Computed values

crystal & space group & case & functional & remark & result \\
\hline
amorphous InGaZnO4 of low density (5.53 g/cm³) & - & Ga atom (bonded to 4 O; 3.72 Å from the defect) at interstitial H (charge -1; as a hydroxyl; nearest metals Ga at 2.4 Å, Zn at 2.5 Å, Zn at 2.5 Å, Zn at 2.9 Å and Ga at 3.1 Å) & r²SCAN & such values missed their lab check; a learned potential made the glass; it may ionize in a larger cell; metals trap two of the electrons, and in HSE06 such forms are almost never as stable as charge +1; includes a lasting rearrangement of the glass & NQCC C_Q for Ga-71 15.6 MHz; ηQ 0.52 \\
an isolated pair of neutral V and I atoms & - & lowest electronic state found, relative to the separate atoms & scalar-relativistic MP2 & not checked against measurements & E_int at R = 0.4 Å 3719.3 eV; E_int at R = 0.45 Å 2704.4 eV; E_int at R = 0.5 Å 1990.9 eV; E_int at R = 0.6 Å 1089.5 eV; E_int at R = 0.7 Å 639.7 eV; E_int at R = 0.8 Å 402.9 eV \\
Ge(100)-(2×1), with one H on each dimer atom & - & etch step (*Ge)2(*GeH)GeH + H2(g) → (*Ge)(*GeH)GeH2 + *GeH (H2 breaking the Ge-Ge back bond), 1.28 nm² cell & r2SCAN+rVV10 & - & zero-point vibrational energy (ZPVE) correction to the barrier height from the adsorbed state 0.00 eV; ΔE_ZPE of the transition state vs. separated reactants 0.03 eV; ZPE(adsorbed reactant state) − ZPE(separated reactants) 0.04 eV; zero-point energy correction to the reaction energy relative to the separated reactants 0.13 eV \\
reaction SiF2(SiH3)2 + S(O)2(OH)(OOH) → SiF2(SiH3)(OSiH3) + H2SO4 in aqueous solution & - & 1 mol dm⁻³ in pure water, undissociated forms, no explicit solvent & DLPNO-CCSD(T)/CBS//B3LYP-D4 plus ωB97M-V/SMD solvation & checked against only a few measurements & G(products) − G(reactants) at 25 °C -580.6 kJ/mol \\
HCN_ads → CN_ads + H_ads on silicon-terminated tetragonal WSi2(112) & - & - & optB88-vdW//rev-vdW-DF2 & not checked against measurements; the surface itself rearranges & surface reaction energy ΔE, each adsorbate in its own cell -0.04 eV \\
NH2NH adsorbed on Ru(0001) precovered with 11.8 O per nm² & - & 1.02 nm² cell & RPBE//rev-vdW-DF2 & the same calculation in rev-vdW-DF2 missed its lab check on clean surfaces & ΔE_form (ref. NH3(g) and H2(g)) 1.85 eV; ΔE_ads relative to the clean surface (positive = weaker adsorption) 0.76 eV \\
(O2)_i in amorphous In–Ga–Zn–O (In:Ga:Zn = 1:4:1) & - & adjacent to a void, where the charge 0 state is a triplet O2 molecule with one O bound to In (2.62 Å) and one bound to no metal & HISS & a learned potential made the glass; not checked against measurements, and a related check on crystals missed; one site in one model & transition level ε(2-/-) measured down from the CBM 1.19 eV \\
CoAl & Pm-3m & randomly placed Co atoms on Al sites, 6.1 per 100 lattice sites, or 12% of the Al sites, begun with parallel moments, atoms at rest, averaged over directions, two spin channels in parallel & PBEsol + Kubo-Greenwood & not checked against measurements; spin mixing could raise it & ρ0 90.4 micro-ohm cm; specific residual resistivity of the defects ρ0/c 15 μΩ cm per % of sites \\